one Br atom on freestanding graphene with a 21.8° 5-7 tilt boundary, at the transition state for passing through
functional: r2SCAN+rVV10
remark: bonds of the sheet break open
highest harmonic wavenumber of the guest with the sheet frozen: 391 1/cm
harmonic vib. freq. of the guest (2nd highest, frozen host): 314 1/cm